According to r2SCAN+rVV10, the (001) surface of NbPS (Immm) (17.9 Å film) has an average DOS within approximately ±0.2 eV of the Fermi level of 0.392 states/eV per atom.

At the DFT-LDA level, a (100) slab of orthorhombic AgCuAl (Imm2) (9.1 Å film) shows an average DOS within approximately ±0.2 eV of the Fermi level of 0.383 states/eV per atom.